Q: What does r2SCAN meta-GGA give for an O atom (bonded to 1 In and 2 Ga at 1.83 to 2.09 Å) in amorphous mixed oxide of indium, gallium and zinc in the atomic proportions 2:3:1 (melt-quench model no. 5, without defects) (remark: such values missed their lab check; a learned potential made the glass)?
A: The quadrupole coupling C_Q of ¹⁷O is 4.69 MHz and the field-gradient asymmetry η is 0.57.

Task: estimate the LAK on r²SCAN geometries result for an O atom (bonded to 2 In and 1 Zn; 2.64 Å from the defect) at interstitial H (charge -1; as a hydroxyl; nearest metals Ga at 2.3 Å, Zn at 2.6 Å, Ga at 2.6 Å, In at 2.8 Å and In at 2.8 Å) in amorphous mixed oxide of indium, gallium and zinc in the atomic proportions 2:1:3 (remark: such values missed their lab check; a learned potential made the glass; metals trap two of the electrons, and in HSE06 such forms are almost never as stable as charge +1; includes a lasting rearrangement of the glass).
Answer: quadrupole coupling C_Q of ¹⁷O 5.85 MHz

Task: estimate the HSE06 on r²SCAN geometries result for an O atom (bonded to 1 In, 1 Ga and 1 Zn; 3.80 Å from the defect) at interstitial H (charge -1; as H on metal; nearest metals In at 1.8 Å, Ga at 2.0 Å, Zn at 2.0 Å, Ga at 2.8 Å and Ga at 3.1 Å) in amorphous mixed oxide of indium, gallium and zinc in the atomic proportions 3:2:1 (remark: such values missed their lab check; a learned potential made the glass; usually not the lowest form at this charge).
Answer: quadrupole coupling C_Q of ¹⁷O 5.98 MHz

Q: What does r2SCAN meta-GGA give for an O atom (bonded to 2 In and 2 Zn; 2.97 Å from the defect) at an O vacancy holding one H (charge -1; as H on metal; the missing O was bonded to 1 In, 1 Ga and 2 Zn; nearest metals In at 1.7 Å, Zn at 2.1 Å, Zn at 2.2 Å, Ga at 2.6 Å and Ga at 3.5 Å) in amorphous In-Ga-Zn oxide (In:Ga:Zn = 1:1:2) (remark: such values missed their lab check; a learned potential made the glass; metals trap two of the electrons, and in HSE06 such forms are almost never as stable as charge +1)?
A: The quadrupole coupling C_Q of ¹⁷O is 1.94 MHz and the field-gradient asymmetry η is 0.22.

Q: What does HSE06 on r²SCAN geometries give for an O atom (bonded to 2 In and 2 Zn at 2.00 to 2.17 Å) in a-InZnO (In:Zn = 1:1) (melt-quench model no. 7, without defects) (remark: such values missed their lab check; a learned potential made the glass)?
A: The quadrupole coupling C_Q of ¹⁷O is -2.67 MHz.

Q: What does r2SCAN meta-GGA give for an O atom (bonded to 1 Ga and 3 Zn at 1.84 to 2.09 Å) (the lower in coupling of 2 such) in amorphous Ga-Zn oxide (Ga:Zn = 1:2) (defect-free, quenched sample 5) (remark: such values missed their lab check; a learned potential made the glass)?
A: The quadrupole coupling C_Q of ¹⁷O is -2.82 MHz and the field-gradient asymmetry η is 0.29.

Task: estimate the LAK on r²SCAN geometries result for an O atom (bonded to 2 In and 2 Zn; 3.41 Å from the defect) at interstitial H (charge -1; as a hydroxyl; nearest metals Zn at 2.2 Å, In at 2.3 Å, In at 2.4 Å, In at 2.6 Å and Zn at 2.7 Å) in a-InZnO (In:Zn = 2:1) (remark: such values missed their lab check; a learned potential made the glass; it may ionize in a larger cell; metals trap two of the electrons, and in HSE06 such forms are almost never as stable as charge +1; includes a lasting rearrangement of the glass).
Answer: quadrupole coupling C_Q of ¹⁷O -1.90 MHz

Task: estimate the r2SCAN meta-GGA result for an O atom (bonded to 4 In; 2.75 Å from the defect) at an O vacancy holding two H (charge +2; as one H on metal and a hydroxyl; the missing O was bonded to 3 In and 1 Zn; nearest metals In at 2.1 Å, In at 2.3 Å, Zn at 2.3 Å, In at 2.6 Å and Ga at 3.3 Å) in amorphous mixed oxide of indium, gallium and zinc in the atomic proportions 4:1:1 (remark: such values missed their lab check; a learned potential made the glass).
Answer: quadrupole coupling C_Q of ¹⁷O 2.43 MHz and field-gradient asymmetry η 0.71

Q: What does r2SCAN meta-GGA give for an O atom (neighbours Zn at 1.94 Å (which has 4 O), Zn at 1.98 Å (4 O), In at 2.14 Å (5 O), In at 2.49 Å (6 O); 2.4 Å from the defect) at interstitial H (charge -1; as H on metal; nearest metals Zn at 1.7 Å, In at 1.9 Å, Zn at 2.2 Å, In at 2.5 Å and Zn at 2.9 Å) in a-InZnO (In:Zn = 1:3) (remark: such values missed their lab check; a learned potential made the glass; usually not the lowest form at this charge)?
A: The quadrupole coupling C_Q of ¹⁷O is -1.74 MHz and the field-gradient asymmetry η is 0.73.

Q: What does HSE06 on r²SCAN geometries give for an O atom (bonded to 3 Ga; 3.39 Å from the defect) at an O vacancy holding one H (charge -1; as H on metal; the missing O was bonded to 3 Ga; nearest metals Ga at 1.8 Å, Ga at 1.8 Å, Ga at 2.5 Å, Ga at 3.4 Å and Ga at 3.7 Å) in a-GaZnO (Ga:Zn = 5:1) (remark: such values missed their lab check; a learned potential made the glass; metals trap two of the electrons)?
A: The quadrupole coupling C_Q of ¹⁷O is 4.81 MHz.

Task: estimate the LAK on r²SCAN geometries result for an O atom (bonded to 3 In and 1 Zn; 2.49 Å from the defect) at interstitial H (charge -1; as H on metal; nearest metals Zn at 1.8 Å, In at 1.9 Å, In at 2.3 Å, Zn at 2.8 Å and Zn at 3.2 Å) in a-InZnO (In:Zn = 1:2) (remark: such values missed their lab check; a learned potential made the glass; usually not the lowest form at this charge; includes a lasting rearrangement of the glass; the sign means little, as η is near 1).
Answer: quadrupole coupling C_Q of ¹⁷O 1.51 MHz

Task: estimate the HSE06 on r²SCAN geometries result for an O atom (bonded to 1 In and 2 Zn; 2.71 Å from the defect) at interstitial H (charge -1; as a hydroxyl; nearest metals Ga at 2.5 Å, In at 2.7 Å, In at 3.0 Å, Ga at 3.1 Å and Zn at 3.1 Å) in amorphous mixed oxide of indium, gallium and zinc in the atomic proportions 1:2:1 (remark: such values missed their lab check; a learned potential made the glass; it may ionize in a larger cell; metals trap two of the electrons, and in HSE06 such forms are almost never as stable as charge +1).
Answer: quadrupole coupling C_Q of ¹⁷O 5.58 MHz

Q: What does r2SCAN meta-GGA give for an O atom (bonded to 2 In and 2 Zn; 3.77 Å from the defect) at an O vacancy (charge +2; the missing O was bonded to 1 In and 3 Zn; nearest metals Zn at 1.8 Å, Zn at 2.0 Å, Zn at 2.2 Å, In at 2.4 Å and Ga at 3.5 Å) in amorphous In-Ga-Zn oxide (In:Ga:Zn = 1:1:4) (remark: such values missed their lab check; a learned potential made the glass)?
A: The quadrupole coupling C_Q of ¹⁷O is 2.58 MHz and the field-gradient asymmetry η is 0.63.

Q: What does HSE06 on r²SCAN geometries give for an O atom (bonded to 4 In; 2.73 Å from the defect) at an O vacancy holding two H (charge 0; as two H on metals; the missing O was bonded to 4 In; nearest metals In at 2.0 Å, In at 2.2 Å, In at 2.3 Å, In at 2.4 Å and In at 3.3 Å) in amorphous form of In<sub>2</sub>O<sub>3</sub> (remark: such values missed their lab check; a learned potential made the glass)?
A: The quadrupole coupling C_Q of ¹⁷O is 1.36 MHz.

Q: What does LAK on r²SCAN geometries give for an O atom (bonded to 1 In, 1 Ga and 1 Zn; 2.66 Å from the defect) at interstitial H (charge -1; as H on metal; nearest metals In at 1.8 Å, Ga at 2.2 Å, Ga at 2.5 Å, Ga at 2.7 Å and In at 2.8 Å) in amorphous mixed oxide of indium, gallium and zinc in the atomic proportions 1:4:1 (remark: such values missed their lab check; a learned potential made the glass; usually not the lowest form at this charge; includes a lasting rearrangement of the glass)?
A: The quadrupole coupling C_Q of ¹⁷O is 4.24 MHz.

Task: estimate the LAK on r²SCAN geometries result for an O atom (bonded to 4 In; 3.67 Å from the defect) at interstitial H (charge -1; as a hydroxyl; nearest metals In at 2.4 Å, In at 2.7 Å, In at 2.8 Å, In at 2.8 Å and Zn at 3.2 Å) in a-InZnO (In:Zn = 5:1) (remark: such values missed their lab check; a learned potential made the glass; it may ionize in a larger cell; metals trap two of the electrons, and in HSE06 such forms are almost never as stable as charge +1; includes a lasting rearrangement of the glass).
Answer: quadrupole coupling C_Q of ¹⁷O 3.73 MHz